| crystal | space group | system | functional | remark | highest phonon wavenumber at q = 0 (without LO–TO splitting) [cm-1] |
|---|---|---|---|---|---|
| hafnium titanium oxide (HfTiO4) | I-4m2 | (001) biaxial strain, ε = +1.2% | PBEsol | without LO-TO splitting | 655 |